TPSSh run on Ag4CdHgSn2S4Se4 (P1) (remark: doubtful: it includes the strain energy of another functional's geometry) finished: Ag₂CdSnS₂Se₂–Ag₂HgSnS₂Se₂ mixing energy (C2 endmembers as reference) = 0.029 meV atom⁻¹